DFT results

compound & symmetry & system & functional & result \\
\hline
Nb$_{2}$Ru (001) & I4/mmm, No. 139 & 19.1 Å film & r2SCAN & avg. NN distance r$_{NN}$ 2.730 Å; slab thickness between the outermost nuclei 17.47 Å; smallest interatomic separation 2.674 Å \\
SrY$_{2}$Ni$_{4}$Ga$_{2}$ (010) & C2/m, No. 12 & 6.1 Å film & r2SCAN & avg. NN distance r$_{NN}$ 2.500 Å; slab thickness between the outermost nuclei 4.920 Å; smallest interatomic separation 2.298 Å \\
Sr2ScBiO6 & R-3 & (11-20) surface, 8.7 Å film & HSE06 & avg. NN distance r$_{NN}$ 2.096 Å; slab thickness between the outermost nuclei 7.960 Å; smallest interatomic separation 1.883 Å \\
BaPdGa & - & slab cut parallel to the (110) plane, about 10 Å thick (on the ordered crystal's own axes), with La for the outermost Ba & PBEsol & avg. NN distance r$_{NN}$ 2.641 Å; thickness t measured between outermost atomic centres 7.882 Å; d$_{NN}$ between a substituted site and the rest of the film 2.659 Å \\
SrPtZn (11$\bar{2}$0) & P6$_{3}$/mmc, No. 194 & 8.7 Å film & r2SCAN & avg. NN distance r$_{NN}$ 2.704 Å; slab thickness between the outermost nuclei 6.716 Å; smallest interatomic separation 2.458 Å \\
D4 silver antimony ditelluride (110) & - & 12.0 Å film & r2SCAN & avg. NN distance r$_{NN}$ 2.841 Å; slab thickness between the outermost nuclei 10.72 Å; smallest interatomic separation 2.731 Å \\
Ta$_{4}$SnC$_{2}$P & - & slab cut parallel to the (11$\bar{2}$0) plane, about 8 Å thick (on the ordered crystal's own axes), with Ge for the outermost Sn & PBEsol & avg. NN distance r$_{NN}$ 2.260 Å; thickness t measured between outermost atomic centres 6.861 Å; d$_{NN}$ between a substituted site and the rest of the film 2.803 Å \\
Hf$_{2}$In$_{5}$ (100) & P4/mbm, No. 127 & 15.3 Å film & r2SCAN & avg. NN distance r$_{NN}$ 2.990 Å; slab thickness between the outermost nuclei 14.48 Å; smallest interatomic separation 2.839 Å \\
Pt2Cu & P63/mmc & (0001) surface, 19.7 Å film & r2SCAN & avg. NN distance r$_{NN}$ 2.633 Å; slab thickness between the outermost nuclei 17.53 Å; smallest interatomic separation 2.627 Å \\
TiZn$_{2}$ Laves phase (10$\bar{1}$0) & - & 4.3 Å film & PBEsol & avg. NN distance r$_{NN}$ 2.519 Å; slab thickness between the outermost nuclei 3.166 Å; smallest interatomic separation 2.424 Å \\
Y2CuO4 & Cmce & (110) surface, 12.3 Å film & r2SCAN & avg. NN distance r$_{NN}$ 2.032 Å; slab thickness between the outermost nuclei 11.61 Å; smallest interatomic separation 1.800 Å \\
Na$_{2}$TlAs (010) & P2$_{1}$/m, No. 11 & 4.5 Å film & HSE06 & avg. NN distance r$_{NN}$ 2.809 Å; slab thickness between the outermost nuclei 3.068 Å; smallest interatomic separation 2.788 Å \\
ScAgSn (10$\bar{1}$0) & P6$_{3}$mc, No. 186 & 7.9 Å film & r2SCAN & avg. NN distance r$_{NN}$ 2.833 Å; slab thickness between the outermost nuclei 6.758 Å; smallest interatomic separation 2.756 Å \\
neptunium monoselenide (110) & Fm$\bar{3}$m, No. 225 & 6.0 Å film & PBEsol & avg. NN distance r$_{NN}$ 2.808 Å; slab thickness between the outermost nuclei 4.213 Å; smallest interatomic separation 2.766 Å \\
orthorhombic iridium monosilicide (110) & - & 9.8 Å film & r2SCAN & avg. NN distance r$_{NN}$ 2.359 Å; slab thickness between the outermost nuclei 9.060 Å; smallest interatomic separation 2.302 Å \\
In$_{2}$GaTe$_{2}$Se (100) & Imm2, No. 44 & 4.2 Å film & r2SCAN & avg. NN distance r$_{NN}$ 2.733 Å; slab thickness between the outermost nuclei 2.985 Å; smallest interatomic separation 2.542 Å \\